First-principles data

formula & space group & case & method & remark & result \\
\hline
ordered Mg0.75Cd0.25Te & P-43m & As(i) defect, an ordered alloy & r2SCAN+rVV10 & the spin is unsure; a lower state may be missing; the guest may have taken a host atom's site & unpaired electrons (charge +3) 0.0 \\
isolated Zn adatom on Au(111) & - & - & transition-state theory on RPBE with r2SCAN+rVV10's prefactor & the same calculation in r2SCAN+rVV10 missed its lab check on barriers; only a scale, as the barrier is under 3 kT & rate per path of hopping in the easiest direction (100 °C) 1.8e+11 s⁻¹; rate per path of hopping in the easiest direction (250 °C) 3.6e+11 s⁻¹; rate per path of hopping in the easiest direction (400 °C) 5.3e+11 s⁻¹ \\
SiO2(101) (α-cristobalite, 4.9 single silanols/nm²) & - & band of the antisymmetric deformation of CH3 bonded to Si (6 modes per cell) at the reacting site before the step O-SiMe3* + Al2Me6 → O-Al2Me5* + SiMe4 (earlier: SiMe3(NMe2) binds at O-H and loses NMe2 as HNMe2), 1.6 nm² cell & r2SCAN+rVV10 & such values missed their lab check in r2SCAN+rVV10 & harmonic wavenumber of the band's lowest mode 1434 cm-1; harmonic wavenumber of the band's highest mode 1465 cm-1; harmonic wavenumber (as seen by a field normal to the surface) 1461 cm-1; harmonic wavenumber (as seen by a field parallel to the surface) 1449 cm-1 \\
clean Mo(110) & - & band of the rock of CH3 bonded to N (the highest in wavenumber of 4 such; one mode per cell) at the reacting site after the step SiMe3(NMe2) → SiMe3* + NMe2*, 1.1 nm² cell & r2SCAN+rVV10 & the product may have lower forms & share of the named motion in the band 75 % \\